Computed values

According to r2SCAN+rVV10, LiHg<sub>2</sub>GaCl<sub>4</sub> [Fddd] has an E<sub>form</sub> of -1.12 eV per atom. At the DFT-r2SCAN level, Pt<sub>5</sub>Cu<sub>2</sub>Si [Pbam] shows an E<sub>form</sub> of -0.37 eV per atom.